LAK on r2SCAN geometries gives a Zn atom (bonded to 4 O at 1.95 to 2.02 Å) in amorphous indium gallium zinc oxide with an atomic ratio of In:Ga:Zn = 1:3:2 (defect-free, melt-quenched sample 1) (remark: such values missed their lab check; a learned potential made the glass) a quadrupole coupling C_Q of ⁶⁷Zn of 24.1 MHz.

LAK on r2SCAN geometries predicts that a Zn atom (bonded to 4 O at 1.88 to 2.13 Å) in low-density amorphous InGaZnO4 (5.53 g/cm³) (defect-free, melt-quenched sample 2) (remark: such values missed their lab check; a learned potential made the glass) has a quadrupole coupling C_Q of ⁶⁷Zn of 30.1 MHz.